Calculated properties

near-interfacial V_O defect with one N atom added, a-SiO<sub>2</sub> on a-InGaZnO<sub>4</sub>, model #2, 0.5 angstroms inside the InGaZnO<sub>4</sub> (amorphous) from interface 2 by r2SCAN (remark: one site in one model; the defect moves or rebonds away from this site; a lower structure may be missing; includes a wider rearrangement of the stack; not checked against measurements) -> N binding energy at fixed charge state q = +2 (free-atom reference, positive = bound) 1.69 eV, energy released on binding a free N atom, with the Fermi level at the valence-band maximum of amorphous InGaZnO<sub>4</sub> 1.69 eV
missing O atom with N added, near the boundary of amorphous Al<sub>2</sub>O<sub>3</sub> on amorphous InGaZn<sub>4</sub>O<sub>7</sub>, 0.1 angstroms inside the Al<sub>2</sub>O<sub>3</sub> (amorphous) from interface 1 by r2SCAN (remark: one site in one model; not checked against measurements) -> N binding energy at fixed charge state q = +1 (free-atom reference, positive = bound) 4.34 eV, N binding energy at fixed charge state q = 0 (free-atom reference, positive = bound) 4.93 eV
missing O atom with N added, near the boundary of amorphous Al<sub>2</sub>O<sub>3</sub> on amorphous InGaZnO<sub>4</sub>, 1.6 angstroms inside the InGaZnO<sub>4</sub> (amorphous) from interface 2 by HSE06 (remark: one site in one model; includes a wider rearrangement of the stack; a lower structure may be missing; an unsure charge correction; not checked against measurements) -> energy released on binding a free N atom, with the Fermi level at the valence-band maximum of amorphous InGaZnO<sub>4</sub> 4.44 eV, dissociation energy for release of a free N atom, E<sub>F</sub> at midgap of a-InGaZnO<sub>4</sub> 2.04 eV
missing O atom with N added, near the boundary of amorphous Al<sub>2</sub>O<sub>3</sub> on amorphous InGa<sub>3</sub>Zn<sub>2</sub>O<sub>8</sub>, 0.7 angstroms inside the Al<sub>2</sub>O<sub>3</sub> (amorphous) from interface 1 by HSE06 (remark: one site in one model; not checked against measurements) -> N binding energy at fixed charge state q = 0 (free-atom reference, positive = bound) 6.11 eV